First-principles data

According to hybrid DFT (HSE06), an In_Al center in dialuminum triselenide (Al₂Se₃) in I4₁md (sublattice concentration 1/16) has a computed widest DOS gap near the Fermi level EF of 3.273 eV and a computed energy gap between occupied and unoccupied states of 3.273 eV. In experiments on undoped Al2Se3 (defect wurtzite, P63mc), the band gap is 3.1 eV (300 K).

According to DFT (PBEsol), Ba₂CN₂BrCl in P1 (remark: doubtful: it relaxed to a cell whose proportions differ from the given one's by over 8%) has a V/N of 25.1 Å^3/atom.

According to DD-RSH-CAM, SrCa8Sb6 in R-3 has a computed widest DOS gap near the Fermi level EF of 1.720 eV and a computed energy gap between occupied and unoccupied states of 1.720 eV.

According to DFT (r2SCAN), a neutral V_In center (site 5 of 6) in In₆AlP₄As₃ in Cm (periodic cell with 42 atoms) (remark: doubtful: the moment doesn't fit the electron count, so bands are partly filled on this k-mesh) has a net spin magnetisation per cell of 1.157 μB and a maximum local spin moment of 0.325 μB.

According to RS-DDH, Cd substituting for In in ZrAuIn in F-43m (1 in 8) (remark: doubtful) has a computed widest DOS gap near the Fermi level EF of 0.370 eV, a net spin magnetisation per cell of 0.238 μB and a maximum local spin moment of 0.016 μB.

At the PET-OMAD-S (machine-learned potential) level, Ca₃IrIn₃Ge₂ in P-62m shows a single-crystal elastic constant C44 of 51.79 GPa, a Poisson's ratio (Voigt–Reuss–Hill average) of 0.255, a longitudinal wave speed cL in a polycrystal of 4.146 km/s, a vt (polycrystal) of 2.378 km/s and a ΘD (elastic) of 279.6 K.

According to N12, Au substituting for Pd in Ca3PdAg2 in P4/mmm (1 in 4) has a substitutional energy of -0.07 eV.

According to MS1, the Sc₂Pd₂Sn(1 0 0) surface in P4/mbm (3.7 Å thick layer) has an electron work function of 4.00 eV.

According to DFT-LDA, Sc substituting for Nb in 1T-NbSe2 in P-3m1 (25% Sc) has a density of states N(E) averaged over approximately EF ± 0.4 eV of 0.481 states/eV per atom.

According to DFT-LDA, the (010) surface of Pd6ZnIn5 in C2/m (6.8 Å film) (remark: doubtful: the k-mesh, or the interpolation on it, may be too coarse) has an electron work function of 4.55 eV.

At the DFT (r2SCAN) level, Te substituting for As in Rb2NaAs in P63/mmc (1 in 8) (remark: doubtful) shows a net spin magnetisation per cell of 0.250 μB and a maximum local spin moment of 0.007 μB.

At the r2SCAN+D3(BJ) level, Mg₂Pd₃Sn in P-3m1 shows a computed Eg of 0.00 eV.

At the r2SCAN+D3(BJ) level, a 2D slab of nickel monotelluride (NiTe) in R3m (1L) shows an energy of cleavage of 0.63 J m⁻².

At the DFT (r2SCAN) level, a neutral V_Ni center (site 1 of 2) in BiInNi₂O₆ in R3 (periodic cell with 40 atoms) shows an average outward displacement of the defect's nearest neighbors of 0.139 Å and a maximum host-atom displacement Δr_max of 0.511 Å.

According to PET-OMAD-S (machine-learned potential), Sc₄HfCu₅ in P4/mmm has a Hill-averaged shear modulus GH of 39.36 GPa, a polycrystalline Young's modulus (Hill) of 103.8 GPa, a single-crystal elastic constant C11 of 126.6 GPa, a single-crystal elastic constant C12 of 77.79 GPa, a single-crystal elastic constant C13 of 78.82 GPa and a single-crystal elastic constant C33 of 131.7 GPa.

At the DFT (r2SCAN) level, the Al₄GaP₃As₂(0 1 0) surface in Cm (5.9 Å thick layer) shows an ionization potential (IP) of 5.63 eV.

At the TASK level, the (100) surface of MnAu2Ag in I-4m2 (6.0 Å film) shows a total magnetic moment per atom of 1.21 Bohr magnetons per atom.

According to DFT (PBEsol), Fe₉Se₈ in Fm-3m (remark: doubtful) has a total magnetic moment per atom of 0.83 Bohr magnetons per atom.

At the rVV10 level, a neutral v_W center (site 2 of 2) in W₂VReS₈ in Pmm2 (pure-element reservoirs, 24-atom supercell) shows a formation energy E_f of 5.61 eV.

According to TM, BaSrSnGe in C2 has a density of states N(E) averaged over approximately EF ± 0.4 eV of 0.449 states/eV per atom.

According to DFT (PBEsol), a Zn_Ga center (site 4 of 8) in Ga₂AsSb in Cm (sublattice concentration 1/24) has a computed energy gap between occupied and unoccupied states of 0.000 eV.

According to DFT (PBEsol), the NiSn(10-10) surface in P6/mmm (10.6 Å thick layer) has an electron work function of 4.53 eV.

At the DFT (PBEsol) level, Ba₄Mg₅La in P4/mmm (remark: without LO-TO splitting) shows a maximum zone-center phonon frequency (no LO-TO splitting) of 172 cm-1.

At the HSE06+D3 level, a 2D slab of ZrS₂Br₂ in C2/m (1L) shows an ionization potential (IP) of 6.82 eV.

At the HSE06+BSE level, hafnium germanate (HfGeO₄) in I4₁/amd shows an index of refraction at 589 nm (excitons included) of 2.052.

At the HISS level, the MnFe₂Ni₂(0001) surface in R-3m (12.0 Å thick layer) shows a computed Eg of 0.00 eV.

According to DFT (PBEsol), Zn₄SSe₃ in Cm has a computed Eg of 1.35 eV.

At the DFT (r2SCAN) level, a neutral Cᵢ center in Ca₂Pt₄NiGe₃ in P-4m2 (periodic cell with 30 atoms) shows a maximum host-atom displacement Δr_max of 0.359 Å.

According to DFT (PBEsol), a neutral V_Au center (next to 6 Au and 8 Rb) in FrRb₂Au₃ in P4/mmm (periodic cell with 24 atoms) has a computed widest DOS gap near the Fermi level EF of 0.621 eV and a computed energy gap between occupied and unoccupied states of 0.000 eV.

At the PET-OMat-S (machine-learned potential) level, a neutral V_Ti center in Ti₃Zn₂N in P4₁32 (pure-element reservoirs, 24-atom supercell) shows a formation energy E_f of 2.66 eV.

At the DFT-LDA level, the (11-20) surface of cadmium carbodiimide (CdCN₂) in R-3m (12.3 Å thick layer) (remark: doubtful: it includes the strain energy of another functional's geometry) shows a γ_surf of 0.60 J m⁻².

According to HISS, the (100) surface of Rh3Pt in I4/mmm (7.6 Å film) has an electron work function of 5.53 eV.